First-principles data

Calculations on an O atom (bonded to 2 In, 1 Ga and 1 Zn; 3.38 Å from the defect) at interstitial H (charge -1; as H on metal; nearest metals Ga at 1.6 Å, In at 2.6 Å, Ga at 2.7 Å, Zn at 2.7 Å and Ga at 2.8 Å) in a-InGaZnO (In:Ga:Zn = 2:1:1) with DFT (r2SCAN) (remark: not checked against measurements; a learned potential made the glass; usually not the lowest form at this charge; without the cell's charged background, about 0.2 eV higher per unit of positive charge; with the core hole its sign may differ) yield an initial-state O 1s core-level shift (CLS) from the mean O binding energy in the defect-free film of 0.32 eV and a defect-induced initial-state shift in the O 1s binding energy of the same atom of -0.12 eV.

Calculations on an O atom (bonded to 1 In, 1 Ga and 1 Zn; 2.70 Å from the defect) at an O vacancy (charge +2; the missing O was bonded to 1 In and 2 Ga; nearest metals In at 2.4 Å, Ga at 2.4 Å, Zn at 2.7 Å, Zn at 2.8 Å and Zn at 3.0 Å) in amorphous In-Ga-Zn oxide (In:Ga:Zn = 1:2:1) with DFT (r2SCAN) (remark: not checked against measurements; a learned potential made the glass; without the cell's charged background, about 0.2 eV higher per unit of positive charge; with the core hole its sign may differ) yield an initial-state O 1s core-level shift (CLS) from the mean O binding energy in the defect-free film of -0.06 eV and a defect-induced initial-state shift in the O 1s binding energy of the same atom of -0.04 eV.

Calculations on an O atom (bonded to 3 In; 2.92 Å from the defect) at an O vacancy (charge +2; the missing O was bonded to 3 In and 1 Ga; nearest metals In at 2.4 Å, In at 2.5 Å, Ga at 2.6 Å, In at 2.8 Å and Zn at 3.4 Å) in a-InGaZnO (In:Ga:Zn = 5:1:6) with DFT (r2SCAN) (remark: not checked against measurements; a learned potential made the glass; without the cell's charged background, about 0.2 eV higher per unit of positive charge; with the core hole its sign may differ) yield an initial-state O 1s core-level shift (CLS) from the mean O binding energy in the defect-free film of -0.36 eV and a defect-induced initial-state shift in the O 1s binding energy of the same atom of 0.29 eV.

With DFT (r2SCAN), we obtain for an O atom (bonded to 3 Ga; 2.43 Å from the defect) at interstitial H (charge -1; as H on metal; nearest metals Ga at 1.6 Å, Ga at 1.7 Å, Ga at 2.7 Å, Ga at 3.1 Å and Ga at 3.1 Å) in amorphous InGaO_x (In/Ga = 1/5) (remark: not checked against measurements; a learned potential made the glass; usually not the lowest form at this charge; without the cell's charged background, about 0.2 eV higher per unit of positive charge; with the core hole its sign may differ) an initial-state O 1s core-level shift (CLS) from the mean O binding energy in the defect-free film of 0.00 eV and a defect-induced initial-state shift in the O 1s binding energy of the same atom of -0.39 eV.

With DFT (r2SCAN), we obtain for an O atom (bonded to 1 In and 3 Zn; 3.94 Å from the defect) at an O vacancy holding two H (charge +2; as one H on metal and a hydroxyl; the missing O was bonded to 2 In and 2 Zn; nearest metals In at 2.1 Å, Zn at 2.1 Å, Zn at 2.4 Å, In at 2.8 Å and Zn at 3.0 Å) in amorphous In-Zn oxide (In:Zn = 1:2) (remark: not checked against measurements; a learned potential made the glass; without the cell's charged background, about 0.2 eV higher per unit of positive charge; with the core hole its sign may differ) an initial-state O 1s core-level shift (CLS) from the mean O binding energy in the defect-free film of -0.18 eV and a defect-induced initial-state shift in the O 1s binding energy of the same atom of 0.11 eV.

With DFT (r2SCAN), we obtain for an O atom (bonded to 2 In, 1 Ga and 1 Zn; 3.24 Å from the defect) at an O vacancy holding one H (charge -1; as H on metal; the missing O was bonded to 2 Ga and 1 Zn; nearest metals Ga at 1.4 Å, Zn at 1.9 Å, Ga at 2.3 Å, Ga at 3.0 Å and Zn at 3.4 Å) in amorphous InGaZnO4 (remark: not checked against measurements; a learned potential made the glass; it may ionize in a larger cell; metals trap two of the electrons, and in HSE06 such forms are almost never as stable as charge +1; without the cell's charged background, about 0.2 eV higher per unit of positive charge; with the core hole its sign may differ) an initial-state O 1s core-level shift (CLS) from the mean O binding energy in the defect-free film of 0.05 eV and a defect-induced initial-state shift in the O 1s binding energy of the same atom of -0.32 eV.

Calculations on an O atom (bonded to 2 In and 1 Ga; 3.87 Å from the defect) at an O vacancy (charge 0; the missing O was bonded to 2 In and 2 Ga; nearest metals Ga at 1.7 Å, In at 2.3 Å, Ga at 2.4 Å, In at 2.5 Å and Ga at 3.5 Å) in amorphous In-Ga oxide (In:Ga = 3:1) with DFT (r2SCAN) (remark: not checked against measurements; a learned potential made the glass; the structure isn't a minimum in HSE06; it may ionize in a larger cell; with the core hole its sign may differ) yield an initial-state O 1s core-level shift (CLS) from the mean O binding energy in the defect-free film of 0.10 eV and a defect-induced initial-state shift in the O 1s binding energy of the same atom of 0.17 eV.

Calculations on an O atom (bonded to 2 In and 2 Ga; to 1 In and 2 Ga without the defect; 2.90 Å from the defect) at interstitial H (charge -1; as a hydroxyl; nearest metals Ga at 2.4 Å, Ga at 2.6 Å, Ga at 2.6 Å, In at 2.7 Å and In at 3.4 Å) in amorphous In-Ga oxide (In:Ga = 1:1) with DFT (r2SCAN) (remark: not checked against measurements; a learned potential made the glass; metals trap two of the electrons, and in HSE06 such forms are almost never as stable as charge +1; without the cell's charged background, about 0.2 eV higher per unit of positive charge; with the core hole its sign may differ) yield an initial-state O 1s core-level shift (CLS) from the mean O binding energy in the defect-free film of 0.34 eV and a defect-induced initial-state shift in the O 1s binding energy of the same atom of 0.73 eV.

Calculations on an O atom (bonded to 3 Ga; 2.83 Å from the defect) at an O vacancy holding one H (charge +1; as H on metal; the missing O was bonded to 2 Ga and 1 Zn; nearest metals Zn at 1.6 Å, Ga at 1.7 Å, Ga at 3.1 Å, Ga at 3.1 Å and Ga at 3.3 Å) in a-InGaZnO (In:Ga:Zn = 1:4:1) with DFT (r2SCAN) (remark: not checked against measurements; a learned potential made the glass; without the cell's charged background, about 0.2 eV higher per unit of positive charge; with the core hole its sign may differ) yield an initial-state O 1s core-level shift (CLS) from the mean O binding energy in the defect-free film of 0.36 eV and a defect-induced initial-state shift in the O 1s binding energy of the same atom of -0.21 eV.

Calculations on an O atom (bonded to 3 In and 1 Zn; 2.53 Å from the defect) at interstitial H (charge -1; as a hydroxyl; nearest metals In at 2.2 Å, In at 2.5 Å, Zn at 2.5 Å, In at 2.9 Å and Zn at 3.2 Å) in amorphous InZnO_x (In/Zn = 2/1) with DFT (r2SCAN) (remark: not checked against measurements; a learned potential made the glass; it may ionize in a larger cell; metals trap two of the electrons, and in HSE06 such forms are almost never as stable as charge +1; without the cell's charged background, about 0.2 eV higher per unit of positive charge; with the core hole its sign may differ) yield an initial-state O 1s core-level shift (CLS) from the mean O binding energy in the defect-free film of 0.18 eV and a defect-induced initial-state shift in the O 1s binding energy of the same atom of -0.04 eV.

Calculations on an O atom (bonded to 1 In and 2 Zn; 3.26 Å from the defect) at an O vacancy holding one H (charge +1; as H on metal; the missing O was bonded to 1 Ga and 2 Zn; nearest metals Ga at 1.8 Å, Zn at 1.9 Å, Zn at 2.1 Å, Zn at 2.9 Å and Ga at 3.3 Å) in a-InGaZnO (In:Ga:Zn = 2:1:3) with DFT (r2SCAN) (remark: not checked against measurements; a learned potential made the glass; without the cell's charged background, about 0.2 eV higher per unit of positive charge; with the core hole its sign may differ) yield an initial-state O 1s core-level shift (CLS) from the mean O binding energy in the defect-free film of -0.77 eV and a defect-induced initial-state shift in the O 1s binding energy of the same atom of -0.09 eV.

With DFT (r2SCAN), we obtain for an O atom (bonded to 3 Ga; 2.57 Å from the defect) at an O vacancy (charge 0; the missing O was bonded to 3 Ga; nearest metals Ga at 2.1 Å, Ga at 2.1 Å, Ga at 2.3 Å, Ga at 3.0 Å and Ga at 3.2 Å) in amorphous Ga2O3 (remark: not checked against measurements; a learned potential made the glass; with the core hole its sign may differ) an initial-state O 1s core-level shift (CLS) from the mean O binding energy in the defect-free film of 0.69 eV and a defect-induced initial-state shift in the O 1s binding energy of the same atom of 0.50 eV.

Calculations on an O atom (bonded to 1 In and 2 Ga; 3.91 Å from the defect) at interstitial H (charge +1; as a hydroxyl; nearest metals Ga at 2.5 Å, Ga at 2.6 Å, Ga at 2.8 Å, Ga at 2.9 Å and In at 3.1 Å) in amorphous In-Ga oxide (In:Ga = 1:2) with DFT (r2SCAN) (remark: not checked against measurements; a learned potential made the glass; includes a lasting rearrangement of the glass; without the cell's charged background, about 0.2 eV higher per unit of positive charge; with the core hole its sign may differ) yield an initial-state O 1s core-level shift (CLS) from the mean O binding energy in the defect-free film of 0.24 eV and a defect-induced initial-state shift in the O 1s binding energy of the same atom of 0.02 eV.

Calculations on an O atom (bonded to 1 In and 3 Zn; 3.98 Å from the defect) at interstitial H (charge +1; as a hydroxyl; nearest metals Zn at 2.4 Å, Zn at 2.4 Å, Zn at 2.5 Å, Zn at 2.6 Å and Zn at 2.7 Å) in amorphous In-Zn oxide (In:Zn = 1:5) with DFT (r2SCAN) (remark: not checked against measurements; a learned potential made the glass; includes a lasting rearrangement of the glass; without the cell's charged background, about 0.2 eV higher per unit of positive charge; with the core hole its sign may differ) yield an initial-state O 1s core-level shift (CLS) from the mean O binding energy in the defect-free film of -0.14 eV and a defect-induced initial-state shift in the O 1s binding energy of the same atom of 0.04 eV.

Calculations on an O atom (neighbours Ga at 1.84 Å (which has 4 O), Ga at 1.87 Å (4 O), Ga at 1.95 Å (5 O)) in amorphous Ga-Zn oxide (Ga:Zn = 2:1) (defect-free, quenched sample 4) with DFT (r2SCAN) (remark: not checked against measurements; a learned potential made the glass) yield an initial-state O 1s core-level shift (CLS) from the mean O binding energy in the defect-free film of 0.08 eV.

Calculations on an O atom (bonded to 2 In and 2 Zn; 3.30 Å from the defect) at an O vacancy with one H 4.1 Å away (charge -1; as H on metal; the missing O was bonded to 2 In and 2 Zn; the metals nearest to the vacant site are Zn at 1.6 Å, In at 1.8 Å, In at 2.5 Å, In at 3.1 Å and Zn at 3.3 Å) in amorphous InZnO_x (In/Zn = 1/1) with DFT (r2SCAN) (remark: not checked against measurements; a learned potential made the glass; metals trap two of the electrons, and in HSE06 such forms are almost never as stable as charge +1; without the cell's charged background, about 0.2 eV higher per unit of positive charge; with the core hole its sign may differ) yield an initial-state O 1s core-level shift (CLS) from the mean O binding energy in the defect-free film of -0.09 eV and a defect-induced initial-state shift in the O 1s binding energy of the same atom of 0.12 eV.

Calculations on an O atom (bonded to 1 In and 3 Zn; 3.08 Å from the defect) at an O vacancy with one H 3.6 Å away (charge -1; as H on metal; the missing O was bonded to 4 Zn; the metals nearest to the vacant site are Zn at 1.6 Å, In at 1.6 Å, Zn at 1.9 Å, Zn at 3.3 Å and Zn at 3.5 Å) in a-InGaZnO (In:Ga:Zn = 1:3:6) with DFT (r2SCAN) (remark: not checked against measurements; a learned potential made the glass; metals trap two of the electrons, and in HSE06 such forms are almost never as stable as charge +1; without the cell's charged background, about 0.2 eV higher per unit of positive charge; with the core hole its sign may differ) yield an initial-state O 1s core-level shift (CLS) from the mean O binding energy in the defect-free film of 0.38 eV and a defect-induced initial-state shift in the O 1s binding energy of the same atom of 0.15 eV.

With DFT (r2SCAN), we obtain for an O atom (bonded to 3 Ga and 1 Zn; to 2 Ga and 1 Zn without the defect; 2.84 Å from the defect) at interstitial H (charge -1; as H on metal; nearest metals Ga at 1.5 Å, Zn at 2.0 Å, Ga at 3.0 Å, Ga at 3.3 Å and Ga at 3.3 Å) in amorphous GaZnO_x (Ga/Zn = 5/1) (remark: not checked against measurements; a learned potential made the glass; usually not the lowest form at this charge; includes a lasting rearrangement of the glass; without the cell's charged background, about 0.2 eV higher per unit of positive charge; with the core hole its sign may differ) an initial-state O 1s core-level shift (CLS) from the mean O binding energy in the defect-free film of 0.14 eV and a defect-induced initial-state shift in the O 1s binding energy of the same atom of 0.59 eV.

Calculations on an O atom (bonded to 1 Ga and 2 Zn; 1.90 Å from the defect) at interstitial H (charge +1; as a hydroxyl; nearest metals Zn at 2.4 Å, Zn at 2.5 Å, Zn at 2.6 Å, Zn at 2.6 Å and Ga at 2.8 Å) in amorphous Ga-Zn oxide (Ga:Zn = 1:5) with DFT (r2SCAN) (remark: not checked against measurements; a learned potential made the glass; without the cell's charged background, about 0.2 eV higher per unit of positive charge; with the core hole its sign may differ) yield an initial-state O 1s core-level shift (CLS) from the mean O binding energy in the defect-free film of 0.88 eV and a defect-induced initial-state shift in the O 1s binding energy of the same atom of 0.62 eV.

Calculations on an O atom (neighbours Zn at 1.95 Å (which has 4 O), Zn at 2.14 Å (5 O), In at 2.24 Å (5 O), In at 2.27 Å (6 O)) in amorphous InZnO_x (In/Zn = 1/3) (defect-free, quenched sample 6) with DFT (r2SCAN) (remark: not checked against measurements; a learned potential made the glass) yield an initial-state O 1s core-level shift (CLS) from the mean O binding energy in the defect-free film of 0.15 eV.

Calculations on an O atom (bonded to 4 In; 3.54 Å from the defect) at interstitial H (charge +1; as a hydroxyl; nearest metals In at 2.4 Å, In at 2.4 Å, In at 2.7 Å, Ga at 2.7 Å and Ga at 2.9 Å) in amorphous InGaO_x (In/Ga = 2/1) with DFT (r2SCAN) (remark: not checked against measurements; a learned potential made the glass; without the cell's charged background, about 0.2 eV higher per unit of positive charge; with the core hole its sign may differ) yield an initial-state O 1s core-level shift (CLS) from the mean O binding energy in the defect-free film of 0.28 eV and a defect-induced initial-state shift in the O 1s binding energy of the same atom of 0.07 eV.

With DFT (r2SCAN), we obtain for an O atom (bonded to 1 In, 1 Ga and 2 Zn; 3.26 Å from the defect) at an O vacancy (charge 0; the missing O was bonded to 4 Zn; nearest metals Zn at 1.6 Å, Zn at 1.7 Å, Zn at 1.8 Å, Zn at 1.8 Å and Ga at 3.5 Å) in amorphous In-Ga-Zn oxide (In:Ga:Zn = 1:1:4) (remark: not checked against measurements; a learned potential made the glass; with the core hole its sign may differ) an initial-state O 1s core-level shift (CLS) from the mean O binding energy in the defect-free film of 0.23 eV and a defect-induced initial-state shift in the O 1s binding energy of the same atom of -0.05 eV.

Calculations on an O atom (bonded to 1 In, 2 Ga and 1 Zn; 2.67 Å from the defect) at an O vacancy with one H 2.9 Å away (charge -1; as H on metal; the missing O was bonded to 2 In, 1 Ga and 1 Zn; the metals nearest to the vacant site are Ga at 1.4 Å, In at 2.0 Å, In at 2.2 Å, Zn at 2.4 Å and Ga at 3.2 Å) in amorphous In-Ga-Zn oxide (In:Ga:Zn = 3:1:1) with DFT (r2SCAN) (remark: not checked against measurements; a learned potential made the glass; the structure isn't a minimum in HSE06; it may ionize in a larger cell; metals trap two of the electrons, and in HSE06 such forms are almost never as stable as charge +1; without the cell's charged background, about 0.2 eV higher per unit of positive charge; with the core hole its sign may differ) yield an initial-state O 1s core-level shift (CLS) from the mean O binding energy in the defect-free film of 0.00 eV and a defect-induced initial-state shift in the O 1s binding energy of the same atom of -0.21 eV.

Calculations on an O atom (bonded to 2 In and 1 Zn; 2.79 Å from the defect) at an O vacancy with one H 2.1 Å away (charge -1; as H on metal; the missing O was bonded to 3 In and 1 Zn; the metals nearest to the vacant site are Zn at 1.7 Å, In at 1.7 Å, In at 2.1 Å, In at 2.6 Å and Zn at 3.6 Å) in a-InGaZnO (In:Ga:Zn = 2:1:2) with DFT (r2SCAN) (remark: not checked against measurements; a learned potential made the glass; it may ionize in a larger cell; metals trap two of the electrons, and in HSE06 such forms are almost never as stable as charge +1; without the cell's charged background, about 0.2 eV higher per unit of positive charge; with the core hole its sign may differ) yield an initial-state O 1s core-level shift (CLS) from the mean O binding energy in the defect-free film of -0.31 eV and a defect-induced initial-state shift in the O 1s binding energy of the same atom of -0.01 eV.